Computed values

NiRhRu<sub>2</sub> (P2/m) was studied in DFT (PBEsol) (remark: without LO-TO splitting), where its highest Γ-point phonon frequency equals 255 cm^-1.
Within r2SCAN meta-GGA, AuIn<sub>2</sub>AlO<sub>6</sub> (P-1) is found to have a ρ of 8.103 g/cm^3, an average nearest-neighbor distance of 1.973 Å, a lattice parameter along the a axis of 3.187 Å, a lattice constant b of 5.289 Å, a c-axis lattice parameter of 6.823 Å and a mean bond length between the Al site and its 6 nearest neighbours of 1.987 Å.
Within LDA+SOC, GaZn<sub>2</sub>BaGe (I-4m2) (on the lattice of BaAu2GaGe) is found to have a theoretical bandgap of 0.0 eV.
TaHf<sub>2</sub>CN<sub>2</sub> (I4/mmm) was studied in HSE06 hybrid DFT (remark: doubtful: it includes the strain energy of another functional's geometry), where its formation enthalpy equals -1.4 eV per atom.
CsSbO<sub>2</sub> (C2/c) was studied in r2SCAN meta-GGA, where its atomic volume equals 24 Å³ per atom.
Within Hartree-Fock, KIrF6 (R-3m) is found to have an atomic volume of 17 Å³ per atom.
Within HSE06 hybrid DFT, MoPt3 (Pmmm) (remark: without LO-TO splitting) is found to have a highest Γ-point phonon frequency of 200 cm^-1.
Within WC, wurtzite CdS (P6<sub>3</sub>mc) (+0.75% shear strain between [0001] and [1-100]) is found to have a theoretical bandgap of 1.1 eV. When unstrained CdS (P63mc) is measured, the band gap is 2.53 eV (298 K).
Within r2SCAN+rVV10+SOC, Ba4Cl3FAt4 (I-42m) is found to have a direction-averaged hole mass m<sub>h</sub> (harmonic mean) of 0.634 m_0.
Within r2SCAN meta-GGA, In<sub>2</sub>CuAg (I4/mmm) is found to have a bulk resistivity × MFP, basal plane of 8.455 10⁻¹⁶ Ω m² and a ρ × λ parallel to the c axis of 8.705 10⁻¹⁶ Ω m².
Ga<sub>2</sub>MgS<sub>3</sub>Se (P1) was studied in r2SCAN meta-GGA, where its theoretical bandgap equals 3.1 eV.
CdZnHfSc (P4mm) (on the lattice of ScHfZnIn) was studied in MS0, where its average DOS within approximately ±0.2 eV of the Fermi level equals 0.667 states/eV per atom and its mean Fermi speed equals 3.757 10⁵ m/s.